Q: What does EAM (force field) give for the (110) surface of Cu (Fm-3m) (3.8 Å film)?
A: The surface formation energy is 1.50 J/m².
In experiments on Cu (fcc, Fm-3m), the mean surface energy is 1.7 J/m².

Task: estimate the PET-MAD-S 1.6 (machine-learned potential) result for SrCaGe (001) (Pnma) (9.2 Å film).
Answer: surface formation energy 0.70 J/m²

Task: estimate the GGA-PBE result for ordered Cd0.5Zn0.5Te (11-20) (P3m1) (6.8 Å film).
Answer: surface formation energy 0.18 J/m²

Task: estimate the WC result for the (111) surface of L12 MgAg3 (Pm-3m) (4.7 Å film) (remark: doubtful: it includes the strain energy of another functional's geometry).
Answer: surface formation energy 0.93 J/m²

Q: What does GGA-PBE give for B1 InN (110) (8.3 Å film)?
A: The surface formation energy is 1.45 J/m².

Q: What does GGA-PBEsol give for cubic RbBH4 (001) (F-43m) (7.0 Å film)?
A: The surface formation energy is 0.12 J/m².

Q: What does GGA-PBEsol give for B1 LaAs (001) (9.3 Å film) (remark: doubtful: it includes the strain energy of another functional's geometry)?
A: The surface formation energy is 0.66 J/m².

Q: What does PET-OMAD-S (machine-learned potential) give for Li2Pt3B (001) (P4_332) (10.1 Å film)?
A: The surface formation energy is 1.66 J/m².

Task: estimate the DFT-LDA result for PdCoOSe (11-20) (R3m) (4.8 Å film) (remark: doubtful: it includes the strain energy of another functional's geometry).
Answer: surface formation energy 0.93 J/m²

Q: What does RPBE give for W (111) (10.1 Å film) (remark: doubtful: it includes the strain energy of another functional's geometry)?
A: The surface formation energy is 3.48 J/m².
Experimentally, W (Im-3m) has a mean surface energy of 2.9 J/m² (crystal-vapour).

Q: What does GGA-PBEsol give for TaPbSe2 (11-20) (P-6m2) (3.5 Å film) (remark: doubtful: it includes the strain energy of another functional's geometry)?
A: The surface formation energy is 0.89 J/m².

Q: What does MACE-MPA-0 (machine-learned potential) give for CoPdSi2 (001) (P2_1) (9.3 Å film)?
A: The surface formation energy is 1.29 J/m².

Task: estimate the GGA-PBE result for B2 AlNi (110) (Pm-3m) (10.2 Å film).
Answer: surface formation energy 1.58 J/m²

Task: estimate the GGA-PBE result for the (10-10) surface of Ni2In3 (P-3m1) (7.5 Å film) (remark: doubtful: it includes the strain energy of another functional's geometry).
Answer: surface formation energy 1.14 J/m²

Q: What does PW91 give for Cd3SSeTe (010) (Imm2) (8.9 Å film) (remark: doubtful: it includes the strain energy of another functional's geometry)?
A: The surface formation energy is 0.25 J/m².

Q: What does PET-MAD-S 1.6 (machine-learned potential) give for ordered Sc0.6In0.4N (110) (I4/mmm) (6.8 Å film)?
A: The surface formation energy is 1.18 J/m².

Task: estimate the GGA-PBEsol result for HfO2 (001) (Pbca) (15.3 Å film) (remark: doubtful: it includes the strain energy of another functional's geometry).
Answer: surface formation energy 1.79 J/m²

Q: What does GGA-PBEsol give for CsCl-type RuAl (110) (4.2 Å film) (remark: doubtful: it includes the strain energy of another functional's geometry)?
A: The surface formation energy is 2.67 J/m².

Q: What does PBE+D3(BJ) give for LiF (110) (4.3 Å film) (remark: doubtful: it includes the strain energy of another functional's geometry)?
A: The surface formation energy is 1.16 J/m².
In experiments on LiF (Fm-3m), the surface energy is 0.34 J/m² (single crystal, solid-vapour).

Task: estimate the DFT-LDA result for NiCu (001) (C2/m) (4.2 Å film).
Answer: surface formation energy 2.37 J/m²

Task: estimate the GGA-PBE result for M'-YTaO4 (010) (10.8 Å film) (remark: doubtful: it includes the strain energy of another functional's geometry).
Answer: surface formation energy 0.62 J/m²

Q: What does SevenNet-0 (machine-learned potential) give for TlBiTe2 (10-10) (R-3m) (5.3 Å film)?
A: The surface formation energy is 0.15 J/m².

Q: What does PET-MAD-S 1.6 (machine-learned potential) give for tetragonal BaO2 (001) (I4/mmm) (6.9 Å film)?
A: The surface formation energy is 0.34 J/m².

Q: What does GGA-PBEsol give for the (11-20) surface of TiN (P-6m2) (5.7 Å film)?
A: The surface formation energy is 2.56 J/m².

Q: What does GGA-PBE give for Ga3Al2P3As2 (100) (Imm2) (7.8 Å film) (remark: doubtful: it includes the strain energy of another functional's geometry)?
A: The surface formation energy is 0.75 J/m².

Task: estimate the SevenNet-l3i5 (machine-learned potential) result for ordered Ga0.5Al0.5N (11-20) (P3m1) (6.3 Å film).
Answer: surface formation energy 1.88 J/m²

Task: estimate the DFT-LDA result for the (10-10) surface of alpha-NiS (P63/mmc) (12.0 Å film).
Answer: surface formation energy 0.93 J/m²

Task: estimate the r2SCAN+rVV10 result for In2GaAl2As5 (11-20) (R3m) (4.1 Å film) (remark: doubtful: it includes the strain energy of another functional's geometry).
Answer: surface formation energy 0.64 J/m²

Q: What does GGA-PBE give for ordered PbTe0.5S0.5 (11-20) (R-3m) (4.4 Å film)?
A: The surface formation energy is 0.16 J/m².

Q: What does MACE-MPA-0 (machine-learned potential) give for rhombohedral perovskite LaCuO3 (11-20) (8.2 Å film)?
A: The surface formation energy is 0.80 J/m².

Q: What does GGA-PBEsol give for the (11-20) surface of NiAg (P-6m2) (8.1 Å film)?
A: The surface formation energy is 1.33 J/m².

Q: What does vdW-DF2 give for MnP-type CoP (100) (5.0 Å film)?
A: The surface formation energy is 1.63 J/m².